Calculated properties

According to DFT-HSE06, a (001)-oriented surface of Ir2Pt (Cmcm) (film thickness 9.6 Å) has a work function φ of 5.72 eV.